First-principles data

Within optB88-vdW, trigonal Hf-Fe-Pd compound HfFe$_2$Pd$_9$ (P$\bar{3}$m1) (remark: not the ground state) is found to have a density of electronic states g(E) within roughly 0.4 eV on either side of the Fermi level of 0.918 states/eV per atom, an electron spin polarization in an energy window around E$_F$ of -40.99 % and a largest on-site spin moment of 3.263 Bohr magnetons.